Calculated properties

- MgNa2Cl4 (No. 65): WC volume 24.5 Å³/atom
- CdYSi (No. 189): PET-OMat-S (machine-learned potential) volume 21.6 Å³/atom
- PtHfS2Se2 (No. 12): rVV10 (remark: without LO-TO splitting) top optical phonon 294 cm-1
- Ge4Si3C (No. 156): OFR2 density of states within about 0.2 eV of the Fermi level 0.066 states/eV per atom